Calculated properties

Crystal  Space group  System  Method  Remark  Result
tetragonal CsAuCl3 perovskite  I4/mmm  -  HSE06@PBE  -  calculated E_gap 1.1 eV
intermetallic Ag₅CuSn₂  Pmm2  -2% (100) biaxial strain  DFT-PBEsol  doubtful  average DOS within approximately ±0.2 eV of the Fermi level 0.244 states/eV per atom
Mg₆SeTe₅  P3m1  [11̄00]–[0001] shear strain: +1.8%  HSEsol  -  calculated E_gap 2.7 eV
LiIn3  Pm-3m  -  MACE-MPA-0 (machine-learned potential)  -  isotropic aggregate V_P 2.898 km/s; polycrystalline transverse sound velocity 1.382 km/s; θ_D from the mean sound velocity 160.8 K
iridium vanadium oxide (Ir₃VO₆)  R3  -  DFT-PBEsol  -  net spin moment 0.2 Bohr magnetons per atom
TaOS  Cmmm  using the TaOSe cell parameters  DFT-PBEsol  -  average DOS within approximately ±0.2 eV of the Fermi level 0.543 states/eV per atom
WTaCN  R3m  using the TaNbCN cell parameters  DFT-PBEsol  -  ⟨d_NN⟩ 2.143 Å; average W-site bond length (6 nearest neighbors) 2.235 Å
alpha-titanium  -  under uniaxial strain of +1% in the [11̄00] direction  WC  doubtful  mean carrier speed at the Fermi energy 2.500 10⁵ m/s